Task: estimate the DFT (PBEsol) result for strontium hexafluorotitanate (SrTiF6) (space group Fm-3m, No. 225).
Answer: formation energy -3.64 eV/atom

Q: What does rVV10 give for YHTeSe (space group Pm, No. 6)?
A: The formation energy is -0.94 eV/atom.

Q: What does r2SCAN meta-GGA give for CaCu2Ga3 (space group P6/mmm, No. 191)?
A: The formation energy is -0.35 eV/atom.

Task: estimate the HSE06 hybrid DFT result for PbSnSTe (space group C2/m, No. 12).
Answer: formation energy -0.39 eV/atom

Q: What does DFT (PBEsol) give for Ge3Si (space group Pmma, No. 51)?
A: The formation energy is 0.02 eV/atom.

Task: estimate the TPSS result for Nb2Mo4IrPt (space group Pm, No. 6) (remark: doubtful: it includes the strain energy of another functional's geometry).
Answer: formation energy -0.20 eV/atom

Q: What does HSE06 hybrid DFT give for SnV3C2Ge2 (space group Pmm2, No. 25) (remark: doubtful: the cell isn't fully relaxed)?
A: The formation energy is 0.40 eV/atom.

Q: What does rSCAN give for Rb2CaCl4 (space group I4/mmm, No. 139) (remark: doubtful: it includes the strain energy of another functional's geometry)?
A: The formation energy is -2.44 eV/atom.

Q: What does DFT (PBEsol) give for Pb5SnS4Se2 (space group P-3m1, No. 164)?
A: The formation energy is -0.53 eV/atom.

Q: What does r2SCAN meta-GGA give for AuCoS2 (space group R-3m, No. 166)?
A: The formation energy is -0.47 eV/atom.

Task: estimate the DFT (PBEsol) result for MnIr (space group Cmmm, No. 65) (remark: not the ground state).
Answer: formation energy -0.13 eV/atom

Q: What does SevenNet-l3i5 (machine-learned potential) give for Cs5HBr2F2 (space group C2/m, No. 12)?
A: The formation energy is -1.82 eV/atom.

Task: estimate the r2SCAN meta-GGA result for Ba2AgPO6 (space group I4/m).
Answer: formation energy -1.98 eV/atom

Q: What does MS-B86bl give for ZrNi4In (space group F-43m, No. 216)?
A: The formation energy is -0.40 eV/atom.

Task: estimate the r2SCAN meta-GGA result for Pd2AgCu3 (space group P4/mmm, No. 123).
Answer: formation energy -0.07 eV/atom

Task: estimate the HSE06 hybrid DFT result for CrNi3Zn2 (space group P4/mmm, No. 123).
Answer: formation energy 0.14 eV/atom

Task: estimate the r2SCAN meta-GGA result for YPd5Te (space group P4/mmm, No. 123).
Answer: formation energy -0.65 eV/atom

Q: What does DFT (PBEsol) give for Rh6As3P (space group Fmm2, No. 42)?
A: The formation energy is -0.52 eV/atom.

Task: estimate the DFT (PBEsol) result for In3AlP2Sb2 (space group P3m1, No. 156).
Answer: formation energy -0.11 eV/atom

Q: What does DFT (PBEsol) give for Zr3MoC2N2 (space group P-6m2)?
A: The formation energy is -1.17 eV/atom.

Task: estimate the DFT (PBEsol) result for FeCuO (space group P4/nmm, No. 129) (remark: not the ground state).
Answer: formation energy -0.45 eV/atom

Q: What does PET-OMat-S (machine-learned potential) give for BeZnGe2Bi4 (space group I-4, No. 82)?
A: The formation energy is 0.21 eV/atom.

Q: What does r2SCAN meta-GGA give for Na2HPS4 (space group Cm, No. 8)?
A: The formation energy is -0.78 eV/atom.

Q: What does HSE06 hybrid DFT give for La2IrAg (space group P21/m)?
A: The formation energy is -0.61 eV/atom.